First-principles data

Within PET-MAD-S 1.6 (machine-learned potential), Mg3Zn2Sn intermetallic [#123] is found to have a lowest zone-center optical phonon frequency (negative if imaginary) of 42.74 cm⁻¹.
Within HSE06 hybrid DFT, YOs2GeAs [I4mm] is found to have a lowest zone-center optical phonon frequency (negative if imaginary) of 115.5 cm⁻¹.
Within DFT-LDA, LiMoOsAl [F-43m] (+2.4% biaxial strain in the (001) plane) is found to have a lowest zone-center optical phonon frequency (negative if imaginary) of 182.0 cm⁻¹.
Sr2TlInBr5Cl [P1] was studied in GGA-PBEsol, where its lowest zone-center optical phonon frequency (negative if imaginary) equals 33.21 cm⁻¹, its average ε∞ equals 3.578 and its n∞ (orientational average) equals 1.892.
Within r2SCAN meta-GGA, MgNaAsO4 [#82] (under 10 GPa pressure) is found to have a lowest zone-center optical phonon frequency (negative if imaginary) of 166.0 cm⁻¹, an average ε∞ of 2.531, a n∞ (orientational average) of 1.591 and a double refraction (ne − no) of -0.025.
TeBr3 [#8] (under 1.5 GPa pressure) was studied in HSE06+D3, where its lowest zone-center optical phonon frequency (negative if imaginary) equals 33.85 cm⁻¹.
Within DFT-LDA, CdGa2Se4 (cadmium gallium selenide) [#111] (lattice fixed to that of ZnGa2Se4) is found to have a lowest zone-center optical phonon frequency (negative if imaginary) of 57.81 cm⁻¹.
alpha-krypton difluoride [#139] was studied in DFT-LDA, where its lowest zone-center optical phonon frequency (negative if imaginary) equals 151.9 cm⁻¹.